Computed values

compound, space group, case, method, remark, result
Ti-alloyed polar Pca2₁ ZrO₂ with Ti on 6.25% of cation sites, -, "(111) film at -2% biaxial strain, one quasi-random Zr30Ti2O64 cell, uniform polarization reversal with the polar and spacer layers swapping roles", LDA, the same calculation in r2SCAN+rVV10 missed its lab check; real films switch at far lower fields, "forward-switching intrinsic E_c, from the steepest gradient of the energy–polarization path 9.1 MV/cm; intrinsic switching field from the maximum slope of the energy path, backward 9.1 MV/cm"
CuAl₂, I4/mcm, "Alᵢ, having pushed one Cu off its site", r2SCAN + defect scattering theory, "not checked against measurements; less reliable, as a host atom has left its site", direction-averaged residual resistivity per atomic percent in the dilute limit 5.47 μΩ cm per at.%; specific residual resistivity along the a axis (dilute limit) 5.99 μΩ cm per at.%; c-axis residual resistivity per atomic percent in the dilute limit 4.43 μΩ cm per at.%
carbon-doped oxide (SiCOH) with one CH3 per Si (amorphous Si₂₂C₂₂O₃₃H₆₆ model), -, "one CO2 molecule, at one cell's lowest site, centred 2.37 Å from the nearest atom of the undisturbed glass, closest contact O to H 2.54 Å", PBE0-D3(BJ) on r2SCAN+rVV10 geometries, not checked against measurements; the glass is a bond-switching model, "gas insertion energy E_ins (w.r.t. the free gas, negative for binding) -0.27 eV"
gas-phase reaction IrF5 → IrF4 + F, -, -, rev-vdW-DF2//PBE0-D3(BJ), not checked against measurements, ΔH_298K of reaction 231.9 kJ/mol
"In-Ga-Zn oxide (amorphous, 2:1:1 metal atomic ratio)", -, "In atom (bonded to 6 O; 3.55 Å from the defect) at an O vacancy (charge +2; the missing O was bonded to 1 In and 2 Ga; nearest metals Ga at 2.3 Å, In at 2.5 Å, Ga at 2.6 Å, In at 3.1 Å and In at 3.6 Å)", HSE06 on r2SCAN geometries, "such values missed their lab check, which had only other elements; a learned potential made the glass", ¹¹⁵In quadrupolar coupling constant C_Q -234 MHz
antiparallel bilayer of MoSe2 in AbA CbC stacking, -, "sites lettered from the bottom, anions in capitals", HSE06 on r2SCAN+rVV10 geometries, not checked against measurements, E_v(Γ) vs. top-surface vacuum level -5.631 eV; VBM weight on layer 1 from the bottom 50 %; VBM weight on layer 2 from the bottom 50 %; CBM energy at the K point referenced to the top-surface vacuum level -3.816 eV; share of the CBM partial charge density in layer 1 from the bottom 50 %; share of the CBM partial charge density in layer 2 from the bottom 50 %
RuAl(110) + 23.9 O/nm² (adsorbed on the bare surface), -, "removal of one surface atom as RuO4(g), 1.00 nm² cell", rev-vdW-DF2//r2SCAN+rVV10, "not checked against measurements; a rebuilt layer, which a real surface needn't reach; an upper bound; r2SCAN+rVV10's magnetism here may be an artefact", "removal energy at the easiest site found, with any ligands taken from the surface 12.48 eV"
thermal ALD of ruthenium on Ru(101̄5) with bis(ethylcyclopentadienyl)ruthenium as the precursor and N₂H₄ as the co-reactant, -, "doses: 10 Pa for 2 s then 100 Pa for 10 s, with 5 s purges", a mean-field microkinetic model on r2SCAN+rVV10//rev-vdW-DF2 (worse than guessing on published processes), "this model missed its lab check; every site acts as a step edge in the model; the precursor already loosens a ligand as it lands; the model has no sink for the precursor's carbon, so any that stays limits growth; no growth of Ru, with solid C favoured; that may be false, as this functional puts deposition too far uphill", net Ru GPC at 200 °C 0.00 atoms/nm²; net Ru GPC at 300 °C 0.00 atoms/nm²; net Ru GPC at 400 °C 0.098 atoms/nm²
surface reaction Al(CH₂CHCH₂)I_ads → AlI_ads + CH₂CHCH₂_ads at the Al/Rh-terminated (110) surface of RhAl, -, -, optB88-vdW//rev-vdW-DF2, this method puts whole depositions too far uphill, ΔE_rxn (species adsorbed separately) -0.25 eV
F_O defect in amorphous InGaZnO₄, -, "at an O site originally bonded to Ga at 1.89 Å, Zn at 2.07 Å, In at 2.13 Å, Zn at 2.15 Å, Fermi level at the conduction band minimum, against ½F2 and ½O2", DD-PBE0, a learned potential made the glass; not checked against measurements; one site in one model; includes a lasting rearrangement of the glass, formation energy in charge state -1 -0.19 eV
Ge-alloyed polar Pca2₁ ZrO₂ with Ge on 3.12% of cation sites, -, "stress-free, one quasi-random Zr31GeO64 cell, uniform polarization reversal through the tetragonal structure", r2SCAN, not checked against measurements, "energy barrier for polarization reversal 19.9 meV per formula unit; energy of the switched state relative to the initial state, with the dopant sites unchanged 0.1 meV per formula unit; half of the polarisation reversal 2P_s along the c-axis 46.7 μC/cm²"
β-Si₃N₄, P6₃/m, "substitutional vanadium on the Si site, charge -1, 2 unpaired electrons, no free-carrier scattering, averaged over directions", HSE06 (partly with r2SCAN force constants) + T-matrix and Boltzmann transport, the same calculation in r2SCAN missed its lab check on dopants that give free carriers; the defect's scattering is probably a little low; leaves out scattering by the defect's spin or reorientation; this method makes the pure crystal's conductivity far too high; a defect's relative effect may be much too large, defect density threshold for 10% suppression of κ_ph at T = 300 K 4e+18 cm^-3; defect density threshold for 50% suppression of κ_ph at T = 300 K 6e+19 cm^-3
"Cu (111), bare", -, "reaction RuCpEt(CO)2 → C9H9O2Ru* + H* (by C-H scission; RuCpEt(CO)2 = dicarbonyl(cyclopentadienyl)(ethyl)ruthenium), 0.88 nm² cell", optB88-vdW//r2SCAN+rVV10, r2SCAN+rVV10 missed its lab check on barriers; a lower path may exist, reaction barrier from the adsorbed state 1.67 eV; apparent barrier (transition state vs. separated reactants) 0.86 eV
lone yttrium atom on a free-standing one-layer 1H-WS₂ membrane with a top-side S vacancy dimer, -, -, r2SCAN+rVV10, not checked against measurements, "crossing barrier from the upper face to the lower face, with the landed adatom as initial state 5.94 eV; ΔE‡ for upward passage through the sheet, relative to the landing site on the lower face 3.45 eV"
"fluorinated m-HfO₂(001), 7.6 bridging F nm⁻², after an uptake of 5.7 HF nm⁻²", -, 1.05 nm² cell, r2SCAN+rVV10, "a rebuilt layer, which a real surface needn't reach; from a provisional projection; the starting surface has a lower form", "average ICOHP of intact back bonds to F and O before modification, for surface Hf that bonds to 1 added F -4.71 eV; post-modification mean ICOHP of intact back-bonds to F and O at surface Hf sites with 1 added F -4.20 eV"
AlN, -, "O(N), charge 0, spin 1/2, about Cs symmetry, nucleus: Al with 4 N at 1.89 to 1.92 Å, 2.95 Å from the atom with the most spin", PBEsol on HSE06 geometries, this charge is never the stable one, aluminum-27 nuclear quadrupole coupling eQV_zz/h -2.37 MHz; net spin within the atom's Voronoi cell 0.044 electrons
hydroxylated α-cristobalite SiO₂(101) with 4.9 single silanols per nm², -, "reaction O-SiMe3* + SiH2(NEt2)2 → O-SiH2(NEt2)* + SiMe3(NEt2) (inhibitor's displacement; following O-H* + SiMe3(NMe2) → O-SiMe3* + HNMe2; the grafted Si is bonded to one O of the surface), 1.63 nm² cell", ωB97M-V//r2SCAN+rVV10, not checked against measurements, "adsorption energy prior to reaction, negative for binding -1.06 eV; ΔE_rxn from the separated reactants to the separated products -0.01 eV; pre-desorption reaction energy, from separated reactants to adsorbed products -0.63 eV; energy of desorption of the gaseous product 0.62 eV"
YF₃(010) slab, -, "reaction Y* + 3 F* + 2 pyridine(g) → Y vacancy + YF3(py)2(g) (py = pyridine) at a top Y atom (originally bonded to 8 F), 1.66 nm² cell", r2SCAN+rVV10, not checked against measurements, energy of the overall reaction per atom removed 3.97 eV
bare TiN(100), -, "reaction [C4H9S]* + Zr(NMe2)4 → NMe2* + [C4H9S]Zr(NMe2)3 (Zr(NMe2)4 = tetrakis(dimethylamido)zirconium) at a full inhibitor layer of butanethiol (bound by BuSH → C4H9S* + ½ H2; 5.6 per nm²), less one molecule per cell,, 1.78 nm² cell, gas at 10 Pa", transition-state theory on rev-vdW-DF2//r2SCAN+rVV10, "not checked against measurements; a higher saddle may lie on the way; from a constrained structure, not a true saddle; its electronic state is in doubt; other bonds change too; the reference layer relaxed to a lower form; with estimated vibrations", "common logarithm of the net per-site reaction rate in s⁻¹ at 150 °C, competition from other reactions ignored -43.1; common logarithm of the net per-site reaction rate in s⁻¹ at 250 °C, competition from other reactions ignored -36.3; common logarithm of the net per-site reaction rate in s⁻¹ at 350 °C, competition from other reactions ignored -31.7"
Ta₃Sb, Pm3̄n, r2SCAN structure, r2SCAN + Boltzmann transport with a constant mean free path, "this method missed its lab check; the bands' parts of the mean Hall coefficient nearly cancel, so unequal scattering could change even its sign", initial slope dρ_H/dB of the ordinary Hall resistivity at 295 K (negative if electron-like) 5.68 ×10⁻¹⁰ m³/C
the gas-phase reaction Bi(OiPr)3 + H2O → Bi(OH)(OiPr)2 + iPrOH, -, -, ωB97M-V//PBE0-D3(BJ), not checked against measurements; the barrier from the reactants' complex may be much higher, "one-step activation enthalpy at 298 K relative to the separated reactants 18.1 kJ/mol; Gibbs free energy of activation at 298 K and 1 bar (one step, relative to separated reactants) 63 kJ/mol; Gibbs free energy of activation at 500 K and 1 bar (one step, relative to separated reactants) 94 kJ/mol; Gibbs free energy of activation at 700 K and 1 bar (one step, relative to separated reactants) 124 kJ/mol"
gas-phase dissociative electron attachment e⁻ + iPrOH → (CH3)2COH + H⁻, -, parent molecule: isopropanol, PBE0-D3(BJ)//ωB97X-D3(BJ), not checked against measurements, thermochemical threshold at 0 K 3.16 eV
gas-phase reaction MoO2F2 → MoOF2 + O, -, -, a collision-limit estimate on PBE0-D3(BJ) with Lindemann falloff, not checked against measurements, "log10 of an upper bound on the rate constant in s⁻¹ at 300 °C, in 100 Pa of N₂ -37.3"
"In-Ga-Zn oxide (amorphous, 2:2:1 metal atomic ratio)", -, "O atom (bonded to 1 In and 2 Ga at 1.85 to 2.11 Å) (the higher in coupling of 2 such), defect-free, quenched sample 5", r2SCAN with semicore states, such values missed their lab check; a learned potential made the glass, C_Q(¹⁷O) 6.09 MHz